Computed values

[MACE-MPA-0 (machine-learned potential)] In4NAs3 [Amm2], -2.25% biaxial strain in the (001) plane: lowest ω_opt(Γ) (< 0 if imaginary) = 42.67 cm⁻¹